When cubic ordered MgSe₀.₇₅S₀.₂₅ (space group No. 215) is calculated with a fit to the RPA's screening (on r2SCAN's bands), the inverse range of the screening is 1.16 Å⁻¹.

We ran a fit to the RPA's screening (on r2SCAN's bands) on monoclinic CsBiO₂ (space group No. 15) and found that its inverse range of the screening is 1.23 Å⁻¹.

We ran a fit to the RPA's screening (on r2SCAN's bands) on tetragonal Ag₂BeSnS₄ (space group No. 82) and found that its inverse range of the screening is 1.26 Å⁻¹.

When Li2PbMgO4 (space group I-4m2) is calculated with a fit to the RPA's screening (on r2SCAN's bands), the inverse range of the screening is 1.35 Å⁻¹.

We ran a fit to the RPA's screening (on r2SCAN's bands) on orthorhombic Ga₂Al₂SnSb₂Se (space group No. 42) and found that its inverse range of the screening is 1.13 Å⁻¹.

We ran a fit to the RPA's screening (on r2SCAN's bands) on ZnAlON (space group Pna21) and found that its inverse range of the screening is 1.39 Å⁻¹.

When trigonal Sr₅Ta₄O₁₅ (space group No. 164) is calculated with a fit to the RPA's screening (on r2SCAN's bands), the inverse range of the screening is 1.41 Å⁻¹.

When tetragonal ZnIn₂SnP₄ (space group No. 121) is calculated with a fit to the RPA's screening (on r2SCAN's bands), the inverse range of the screening is 1.20 Å⁻¹.

When orthorhombic AuAlTe₂ (space group No. 72) is calculated with a fit to the RPA's screening (on r2SCAN's bands), the inverse range of the screening is 1.19 Å⁻¹.

We ran a fit to the RPA's screening (on r2SCAN's bands) on orthorhombic BiTaO₄ (space group No. 52) and found that its inverse range of the screening is 1.35 Å⁻¹.

We ran a fit to the RPA's screening (on r2SCAN's bands) on tetragonal TlAlF₄ (space group No. 123) and found that its inverse range of the screening is 1.35 Å⁻¹.

We ran a fit to the RPA's screening (on r2SCAN's bands) on orthorhombic Mg₃WN₄ (space group No. 31) and found that its inverse range of the screening is 1.33 Å⁻¹.

When monoclinic YTiNbO₆ (space group No. 14) is calculated with a fit to the RPA's screening (on r2SCAN's bands), the inverse range of the screening is 1.44 Å⁻¹.

When orthorhombic Bi₂SiO₅ (space group No. 36) is calculated with a fit to the RPA's screening (on r2SCAN's bands), the inverse range of the screening is 1.34 Å⁻¹.

When SrGa2S4 (space group Cccm) is calculated with a fit to the RPA's screening (on r2SCAN's bands), the inverse range of the screening is 1.25 Å⁻¹.

We ran a fit to the RPA's screening (on r2SCAN's bands) on trigonal Cd₃Nb₆O₁₁ (space group No. 164) and found that its inverse range of the screening is 1.40 Å⁻¹.

When monoclinic ScNbO₄ (space group No. 12) is calculated with a fit to the RPA's screening (on r2SCAN's bands), the inverse range of the screening is 1.34 Å⁻¹.